{"formula": "Rb6NiSi2O8", "sg": "P-1", "xc": "r²SCAN+U", "enthalpy of formation [eV per atom]": -2.23}
{"formula": "lanthanum titanium oxide (La4Ti3O12)", "sg": "P-1", "xc": "r2SCAN", "enthalpy of formation [eV per atom]": -3.57}
{"formula": "Sc2AgZn intermetallic", "sg": "Fm-3m", "xc": "r2SCAN", "enthalpy of formation [eV per atom]": -0.33}
{"formula": "HfPdPtGa intermetallic", "sg": "F-43m", "xc": "r2SCAN", "enthalpy of formation [eV per atom]": -0.86}
{"formula": "Fr2TiAs2", "sg": "Ibam", "xc": "r²SCAN+rVV10", "enthalpy of formation [eV per atom]": -0.78}
{"formula": "yttrium scandium nickel germanide (YSc2Ni4Ge4)", "sg": "Immm", "xc": "r2SCAN", "enthalpy of formation [eV per atom]": -0.79}
{"formula": "Cs3NaPu2Br9", "sg": "P-3m1", "xc": "r²SCAN+rVV10", "enthalpy of formation [eV per atom]": -1.98}
{"formula": "Fr3GeF7", "sg": "P4/mbm", "xc": "r2SCAN", "enthalpy of formation [eV per atom]": -2.94}
{"formula": "yttrium aluminum oxide (Y6Al3O)", "sg": "Cmc21", "xc": "r2SCAN", "enthalpy of formation [eV per atom]": -0.86}
{"formula": "potassium barium plutonium oxide (KBaPuO4)", "sg": "I4mm", "xc": "r2SCAN", "enthalpy of formation [eV per atom]": -2.87}
{"formula": "SrBi2S4", "sg": "Cmcm", "xc": "r²SCAN+rVV10", "enthalpy of formation [eV per atom]": -1.03}
{"formula": "Sn2(SO4)3", "sg": "R-3", "xc": "r2SCAN", "enthalpy of formation [eV per atom]": -1.45}
{"formula": "Rh4Ir4Pt5 intermetallic", "sg": "I4/m", "xc": "r2SCAN", "enthalpy of formation [eV per atom]": -0.01}
{"formula": "LaYF6", "sg": "P42/m", "xc": "r2SCAN", "enthalpy of formation [eV per atom]": -4.41}
{"formula": "Rb5Cd2Tl11", "sg": "Amm2", "xc": "r2SCAN", "enthalpy of formation [eV per atom]": -0.16}
{"formula": "SrAu2ZnGe", "sg": "Imm2", "xc": "r2SCAN", "enthalpy of formation [eV per atom]": -0.52}
{"formula": "La5Ru3In2 intermetallic", "sg": "I213", "xc": "r2SCAN", "enthalpy of formation [eV per atom]": -0.46}
{"formula": "serpentine Ni3Ge2O5(OH)4", "sg": "P31m", "xc": "r²SCAN+U+rVV10", "enthalpy of formation [eV per atom]": -1.44}
{"formula": "NiAl6 intermetallic", "sg": "Cmcm", "xc": "r2SCAN", "enthalpy of formation [eV per atom]": -0.15}
{"formula": "SrAu4Sn intermetallic", "sg": "F-43m", "xc": "r2SCAN", "enthalpy of formation [eV per atom]": -0.41}
{"formula": "cobalt platinum oxide (CoPtO4)", "sg": "Fdd2", "xc": "r²SCAN+U", "enthalpy of formation [eV per atom]": -0.84}
{"formula": "manganese zirconium sulfide (MnZr2S4)", "sg": "C2/m", "xc": "r2SCAN", "enthalpy of formation [eV per atom]": -1.62}
{"formula": "magnesium antimonide (MgSb)", "sg": "Pbca", "xc": "r²SCAN+rVV10", "enthalpy of formation [eV per atom]": -0.36}
{"formula": "Ca3Ga3Al intermetallic", "sg": "C2/m", "xc": "r2SCAN", "enthalpy of formation [eV per atom]": -0.52}